[LDA] SrPtGa2Si in I4mm, at 10 gigapascals: density of states within about 0.2 eV of the Fermi level = 0.374 states/eV per atom
[r²SCAN+rVV10] Hf2Co2SiGe3 in Amm2: density of states within about 0.2 eV of the Fermi level = 0.412 states/eV per atom
[HSE] GeSc2HfO6 in P-6m2, lattice fixed to that of CdSc2HfO6 (remark: doubtful): calculated smallest direct gap = 0.571 eV
[r²SCAN] Mg2CdSnSe4 in Pmm2: volume = 23.0 Å³ per atom
[r²SCAN-L] Sn3S2Se2Te2 in P-3m1, ordered P3m1 structure with 17% unlike-atom pairs (remark: doubtful: it includes the strain energy of another functional's geometry): energy of formation = -0.29 eV per atom
[LDA] CFN in I4mm: volume = 14.3 Å³ per atom
[WC] Cu2InBSe4 in Fmm2 (remark: doubtful: it includes the strain energy of another functional's geometry): energy relative to the I-4 order = -5.896 meV/atom
[r²SCAN] Mn2Cu3Ge in P63/mmc (remark: not the ground state): volume = 13.5 Å³ per atom